Ba(IO3)2·H2O (space group P-1)
functional: r²SCAN
ΔEf: -1.12 eV per atom
measured: Ba(IO3)2(H2O) (monoclinic, C2/c): formation enthalpy = -1337 kJ/mol (298 K)